linear response in PBEsol gives Th3C2N [P-3m1] a total EPC strength of 0.77.

r2SCAN+rVV10 predicts that AgAsSe2 [R-3m] has a ρ of 6.70 g/cc, a formation energy with respect to competing phases of 42 meV/atom and an atomization energy per atom of 3.01 eV/atom.

r2SCAN, from the optical spectrum gives YPt2B [P6_222] a free-carrier plasma energy of 1.64 eV.

DFT (r2SCAN) gives TaTc2Ge [Fm-3m] a net spin moment of 0.0 μB/atom.